Formula & Symmetry & Case & Method & Remark & Result \\
\hline
ordered Ge$_{0.5}$Si$_{0.5}$O$_2$ & #5 & - & DFT-LDA & doubtful & harmonic mean of the directional hole effective masses 3.349 m₀ \\
Zn$_3$SSe$_2$ & #156 & - & GGA-PBEsol & - & harmonic mean of the directional hole effective masses 0.319 m₀ \\
cubic perovskite BaSiO$_3$ & #221 & - & r²SCAN & doubtful & harmonic mean of the directional hole effective masses 0.948 m₀ \\
ordered Mg$_{0.5}$Zn$_{0.5}$S & #26 & ε_[010] = -3.6%, uniaxial & GGA-PBEsol & - & harmonic mean of the directional hole effective masses 0.592 m₀; strain energy per atom 5.726 meV per atom; uniaxial stress (tension positive) -2.315 GPa \\
Cs2TlAlCl6 & Fm-3m & +0.75% biaxial strain in the (111) plane & GGA-PBEsol & - & harmonic mean of the directional hole effective masses 1.200 m₀; strain energy per atom 0.172 meV per atom; average in-plane stress (σ$_{xx}$ + σ$_{yy}$)/2 (tensile > 0) 0.168 GPa \\
In3Ga4AlAs8 & Pm & - & r²SCAN & - & harmonic mean of the directional hole effective masses 0.094 m₀; median of the energy distribution of optical transitions 3.994 eV \\
InAl5SbAs5 & Pmm2 & - & r²SCAN & - & harmonic mean of the directional hole effective masses 0.372 m₀; G$_{VRH}$ 39.15 GPa; E$_{Hill}$ 98.84 GPa; isotropic Poisson ratio (VRH) 0.262; empirically estimated Vickers hardness 5.912 GPa \\
Ge3SiC4 & P-6m2 & +2% uniaxial strain along [11-20] & rev-vdW-DF2 & - & harmonic mean of the directional hole effective masses 0.596 m₀; strain energy per atom 7.434 meV per atom; uniaxial stress (tension positive) 7.832 GPa \\
Zn2InAl3O8 & Cm & - & r²SCAN & doubtful & harmonic mean of the directional hole effective masses 2.047 m₀ \\
AgCdAlTe$_3$ & #8 & biaxially strained by +0.8% in the (001) plane & MS0 & doubtful & harmonic mean of the directional hole effective masses 0.648 m₀ \\
C$_4$H$_8$N$_{10}$O$_8$ & #2 & - & TASK & doubtful & harmonic mean of the directional hole effective masses 7.597 m₀ \\
Zr$_3$GeO$_8$ & #121 & pressure: 4.5 GPa & GGA-PBEsol & - & harmonic mean of the directional hole effective masses 1.842 m₀ \\
RbBrCl$_2$ & #166 & ε$_{biax}$ = +2% in the (0001) plane, all other strains zero & GGA-PBEsol & doubtful & harmonic mean of the directional hole effective masses 1.925 m₀ \\
AlInSe$_3$ & #160 & - & r²SCAN+D3(BJ) & - & harmonic mean of the directional hole effective masses 0.558 m₀; G$_{VRH}$ 18.61 GPa; E$_{Hill}$ 47.78 GPa; elastic stiffness c11 93.42 GPa; elastic stiffness c12 39.11 GPa \\
Sr5SSe4 & Immm & - & MGGAC & - & harmonic mean of the directional hole effective masses 0.555 m₀ \\
AlBr2I & C2/m & - & rev-vdW-DF2 & doubtful & harmonic mean of the directional hole effective masses 1.518 m₀ \\